Formula & System & Functional & Remark & Result \\
\hline
reaction Rh(cod)(Cp)* → Rh(cod)* + (Cp)* on Rh(111) precovered with 1.3 (Cp) per nm² & 1.57 nm² cell, cod: 1,5-cyclooctadiene & harmonic transition-state theory on RPBE//rev-vdW-DF2 & the path may rise further; any barrier to entering the layer is left out; only an estimate, as no saddle converged; may be too fast, as any rise to the separated fragments isn't counted & log10 γ (reaction probability per gas-phase collision with the surface, no blocking by the layer, 300 °C) -14.8 \\
reaction chd* → cyclo[CH2CHCHCHCHCH]* + H* on Mo(110) precovered with 2.9 (CH3)3CN per nm² & 1.75 nm² cell, chd: 1,3-cyclohexadiene & harmonic transition-state theory on optB88-vdW//rev-vdW-DF2 & the same calculation in rev-vdW-DF2 missed its lab check on clean surfaces' barriers; any barrier to entering the layer is left out; may be too fast, as any rise to the separated fragments isn't counted & log10 γ (reaction probability per gas-phase collision with the surface, no blocking by the layer, 300 °C) 0.0 \\
the reaction CH3CH2OH* → CH3CHOH* + H* on Ru(0001) precovered with 2.9 PF3 per nm² & 1.02 nm² cell & harmonic transition-state theory on RPBE//rev-vdW-DF2 & any barrier to entering the layer is left out & log10 γ (reaction probability per gas-phase collision with the surface, no blocking by the layer, 300 °C) -10.7 \\
the reaction SiHCl3* → SiHCl2* + Cl* on Si-terminated NbSi2(10-12) precovered with 9.1 Cl per nm² & 1.53 nm² cell & harmonic transition-state theory on optB88-vdW//rev-vdW-DF2 & the same calculation in rev-vdW-DF2 missed its lab check on clean surfaces' barriers; the layer has a lower arrangement that the search missed; the surface itself rearranges; counts from the reactant's rearranged layer; the top may be too high, as its layer is in a higher form than the reactant's; the search may have missed a lower arrangement of the layer; may include a further rebuilding of the surface & log10 γ (reaction probability per gas-phase collision with the surface, no blocking by the layer, 300 °C) -20.1 \\
reaction Ru(dmbd)(CO)3* → Ru(CO)3* + dmbd* on Al-terminated RuAl(100) precovered with 22.3 Ru per nm² & 1.61 nm² cell, dmbd: 2,3-dimethylbutadiene & harmonic transition-state theory on r²SCAN+rVV10//rev-vdW-DF2 & the same calculation in rev-vdW-DF2 missed its lab check on clean surfaces' barriers; the surface itself rearranges; may include the slab's own magnetism; the layer rearranges into a higher form than its reference, and a lower one may exist; the search may have missed a lower arrangement of the layer; no saddle was found on the path; may be too fast, as any rise to the separated fragments isn't counted & log10 of the reactive sticking coefficient at 300 °C 0.0 \\
the reaction RhCl(CO)2* → Rh(CO)2* + Cl* on Si-terminated MnP-type RhSi(011) (axes b < a < c) precovered with 20.2 Rh per nm² & 1.58 nm² cell & harmonic transition-state theory on optB88-vdW//rev-vdW-DF2 & the same calculation in rev-vdW-DF2 missed its lab check on clean surfaces' barriers; the surface itself rearranges; may be too fast, as any rise to the separated fragments isn't counted & log10 of the reactive sticking coefficient at 300 °C 0.0 \\
Al(C2H5)3* ⟶ Al(C2H5)2* + C2H5* on Al/Sc-terminated Al3Sc(111) with an I areal density of 5.2 atoms per nm² & A = 1.16 nm² & harmonic transition-state theory on r²SCAN+rVV10//rev-vdW-DF2 & the same calculation in rev-vdW-DF2 missed its lab check on clean surfaces' barriers; the saddle has no imaginary mode on a rigid slab; any barrier to entering the layer is left out; may be too fast, as any rise to the separated fragments isn't counted & log10 γ (reaction probability per gas-phase collision with the surface, no blocking by the layer, 300 °C) -4.0 \\
O2_ads → 2 O_ads on Ir(111) (CO precoverage = 7.8 nm⁻²) & A = 1.03 nm² & harmonic transition-state theory on optB88-vdW//rev-vdW-DF2 & the same calculation in rev-vdW-DF2 missed its lab check on clean surfaces' barriers; any barrier to entering the layer is left out & log10 γ (reaction probability per gas-phase collision with the surface, no blocking by the layer, 300 °C) 0.0 \\
Co(CH2CHCH2)(CO)3* → Co(CH2CHCH)(CO)3* + H* step on Si-terminated CoSi2(111) at a CH3 precoverage of 5.4 nm⁻² & A = 1.49 nm² & harmonic transition-state theory on RPBE//rev-vdW-DF2 & the surface itself rearranges; any barrier to entering the layer is left out; may be too fast, as any rise to the separated fragments isn't counted & log10 γ (reaction probability per gas-phase collision with the surface, no blocking by the layer, 300 °C) -22.4 \\
reaction Ni(iPr-amd)2* → Ni(iPr-amd)* + iPr-amd* on Ni/Si-terminated NiSi(111) precovered with 2.6 Si per nm² & 1.54 nm² cell, iPr-amd: N,N'-diisopropylacetamidinate & harmonic transition-state theory on r²SCAN+rVV10//rev-vdW-DF2 & the same calculation in rev-vdW-DF2 missed its lab check on clean surfaces' barriers; the path may rise further; only an estimate, as no saddle converged; may be too fast, as any rise to the separated fragments isn't counted & log10 of the reactive sticking coefficient at 300 °C 0.0 \\
the reaction SiHCl3* → SiCl3* + H* on Si-terminated PtSi(011) (axes b < a < c) precovered with 17.7 Pt per nm² & 1.58 nm² cell & harmonic transition-state theory on rev-vdW-DF2 & this method missed its lab check on clean surfaces' barriers; the saddle is mainly another motion than the bond's breaking; may be too fast, as any rise to the separated fragments isn't counted & log10 of the reactive sticking coefficient at 300 °C 0.0 \\
reaction Cu(Me-amd)* → Cu* + Me-amd* on Al-terminated θ-CuAl2(001) precovered with 2.7 CH3CH(CH2)CH3 per nm² & 1.46 nm² cell, Me-amd: N,N'-dimethylacetamidinate & harmonic transition-state theory on rev-vdW-DF2 & this method missed its lab check on clean surfaces' barriers; the saddle has no imaginary mode on a rigid slab; the surface itself rearranges; the search may have missed a lower arrangement of the layer; may be too fast, as any rise to the separated fragments isn't counted & log10 γ (reaction probability per gas-phase collision with the surface, no blocking by the layer, 300 °C) 0.0 \\